At the r2SCAN meta-GGA level, Al5Cu3Y2 (space group No. 72) shows an E_f of -0.48 eV per atom.